Compound; Space group; Case; Functional; Remark; Surface energy [J/m2]
(11-20)-oriented LaYSeS surface; R3m, #160; 4.0 Å thick film; HSE06; doubtful: it includes the strain energy of another functional's geometry; 0.97